DFT results

HSE06 on r2SCAN geometries predicts that an O atom (bonded to 1 In, 1 Ga and 1 Zn; 3.65 Å from the defect) at interstitial H (charge -1; as a hydroxyl; nearest metals Ga at 2.5 Å, Ga at 2.7 Å, In at 2.7 Å, Zn at 2.7 Å and Ga at 2.8 Å) in amorphous InGaZnO₄ (remark: such values missed their lab check; a learned potential made the glass; it may ionize in a larger cell; metals trap two of the electrons, and in HSE06 such forms are almost never as stable as charge +1; includes a lasting rearrangement of the glass; the sign means little, as η is near 1) has a quadrupole coupling C_Q of ¹⁷O of 2.04 MHz.